Computed values

1. tetragonal Cd2Rb3F7 (I4/mmm): DFT-r2SCAN electron effective mass 0.51 m_e